Relaxed structures from a DFT study of the reaction Ru(CO)4* → Ru(CO)3* + CO* on Al-terminated RuAl(100) precovered with 5.6 CH3 per nm²

They can include metastable forms and reference structures, such as a clean host or a free molecule. Learned potentials proposed many of the starting structures, and made any amorphous part.

A slab (Al48C6H18Ru36), relaxed in rev-vdW-DF2 with the first 48 atoms held:
108
Lattice="10.7907 0 0 -4.1503 9.9606 0 0 0 25" pbc="T T F"
Al 0 0 6
Al 4.15 0.83 6
Al 8.3 1.66 6
Al 1.66 2.49 6
Al 5.81 3.32 6
Al -0.83 4.15 6
Al 3.32 4.98 6
Al 7.471 5.81 6
Al 0.83 6.64 6
Al 4.98 7.471 6
Al -1.66 8.3 6
Al 2.49 9.131 6
Ru 2.075 0.415 7.496
Ru 6.225 1.245 7.496
Ru -0.415 2.075 7.496
Ru 3.735 2.905 7.496
Ru 7.886 3.735 7.496
Ru 1.245 4.565 7.496
Ru 5.395 5.395 7.496
Ru -1.245 6.225 7.496
Ru 2.905 7.056 7.496
Ru 7.055 7.886 7.496
Ru 0.415 8.716 7.496
Ru 4.565 9.546 7.496
Al 0 0 8.993
Al 4.15 0.83 8.993
Al 8.3 1.66 8.993
Al 1.66 2.49 8.993
Al 5.81 3.32 8.993
Al -0.83 4.15 8.993
Al 3.32 4.98 8.993
Al 7.471 5.81 8.993
Al 0.83 6.64 8.993
Al 4.98 7.471 8.993
Al -1.66 8.3 8.993
Al 2.49 9.131 8.993
Ru 2.075 0.415 10.489
Ru 6.225 1.245 10.489
Ru -0.415 2.075 10.489
Ru 3.735 2.905 10.489
Ru 7.886 3.735 10.489
Ru 1.245 4.565 10.489
Ru 5.395 5.395 10.489
Ru -1.245 6.225 10.489
Ru 2.905 7.056 10.489
Ru 7.055 7.886 10.489
Ru 0.415 8.716 10.489
Ru 4.565 9.546 10.489
Al 10.778 0.006 11.989
Al 4.13 0.833 11.997
Al 8.281 1.628 11.982
Al 1.678 2.475 11.975
Al 5.812 3.304 11.985
Al -0.831 4.147 11.956
Al 3.312 4.987 11.97
Al 7.468 5.834 11.964
Al 0.851 6.668 11.979
Al 4.996 7.464 11.992
Al -1.651 8.295 11.992
Al 2.488 9.141 12.01
Ru 2.058 0.346 13.54
Ru -0.416 2.063 13.495
Ru 3.782 2.898 13.531
Ru 7.869 3.727 13.48
Ru 1.239 4.566 13.5
Ru 5.395 5.381 13.484
Ru -1.233 6.238 13.486
Ru 2.95 7.107 13.55
Ru 7.055 7.955 13.549
Ru 6.162 1.233 13.558
Ru 0.406 8.775 13.559
Ru 4.576 9.478 13.558
Al 8.275 1.624 14.731
Al 1.685 2.464 14.732
Al 7.466 5.838 14.714
Al 0.852 6.679 14.748
Al -0.855 4.147 14.754
Al 3.327 4.986 14.755
Al 10.764 0.046 15.108
Al 4.074 0.851 15.118
Al 5.848 3.337 15.08
Al 5.04 7.404 15.11
Al -1.649 8.244 15.099
Al 2.487 9.159 15.119
C -0.16 0.39 17.079
C 3.724 1.039 17.081
C 6.156 3.495 17.056
C 5.162 7.067 17.08
C -1.613 7.855 17.067
C 2.503 9.214 17.113
H 2.635 1.076 17.258
H 6.996 4.184 17.259
H 5.979 6.362 17.307
H -2.301 7.025 17.313
H 9.573 0.491 17.381
H 0.335 1.339 17.351
H -0.604 7.535 17.386
H 6.362 0.247 17.488
H 4.153 1.968 17.482
H 6.428 2.526 17.506
H 4.234 6.604 17.464
H 3.495 8.984 17.522
H 5.288 3.882 17.614
H 1.795 8.49 17.555
H 4.11 0.206 17.686
H 5.345 7.969 17.679
H -1.893 8.705 17.704
H -3.871 9.563 17.708
